Simulation summary

beta-carborundum, boron substituting for silicon adjacent to a carbon-on-silicon antisite, ground-state configuration in each charge state
functional: DD-r2SCAN
remark: not checked against measurements
algebraically smallest eigenvalue of Pij, the elastic dipole tensor, in the 0 charge state (positive if the crystal expands): -23.9 eV
intermediate principal elastic dipole component, charge 0 (sign convention: positive = expansive): -23.1 eV
largest principal value of the elastic dipole tensor in charge state 0 (positive for lattice expansion): -11.0 eV